Bi2MgSe4 (space group R-3m) | r²SCAN+rVV10 | net spin moment 0.00 Bohr magnetons per atom